Al4Pd3Ca2Ge (P-4m2, tetragonal), Sr(Ca), 1 in 8 by DFT-PBEsol → substitutional energy 0.1 eV
BiAc2Li4Rb2Sb3 (Cm, monoclinic) by SevenNet-l3i5 (machine-learned potential) → bulk elastic modulus 15 GPa
AuLaBaTe3 (Cmcm, orthorhombic), Co(Au), 1 in 6 by DFT-r2SCAN → substitutional energy 0.6 eV
Cr2Co5Ni (I4/mmm) by DFT-r2SCAN → calculated E_gap 0.0 eV
Nb3Sr4LiO12 (Im-3m, cubic) by HSE06+BSE → binding energy E_bind of the lowest momentum-direct exciton 0.968 eV, E_opt (first bright exciton) 3.441 eV, real part of the complex refractive index at 589 nm with excitonic effects 2.211
Mg5SrP4 (P-3m1, trigonal), (11-20) face, 8.4 Å film by DFT-PBEsol → calculated E_gap 1.3 eV
CoCaS2O8 (C2/m, monoclinic) by DFT-r2SCAN → highest spin magnetic moment among all atomic sites 2.655 μ_B
UV2O6 (C2/m) by DFT-r2SCAN (remark: doubtful) → density of states N(E) averaged over approximately E_F ± 0.4 eV 0.614 states/eV per atom, degree of spin polarisation around E_F 99.98 %